Computed values

With DFT-r2SCAN, we obtain for an O atom (bonded to 1 In and 2 Ga at 1.84 to 2.12 Å) in a-InGaZnO4 (defect-free, quenched sample 8) (remark: such values missed their lab check; a learned potential made the glass) a quadrupole coupling C_Q of ¹⁷O of -4.01 MHz and a field-gradient asymmetry η of 0.87.
With LAK on r2SCAN geometries, we obtain for an O atom (bonded to 4 In at 2.13 to 2.23 Å) in amorphous oxide with a metal composition of In:Ga:Zn = 2:2:1 (defect-free, quenched sample 5) (remark: such values missed their lab check; a learned potential made the glass) a quadrupole coupling C_Q of ¹⁷O of 2.54 MHz.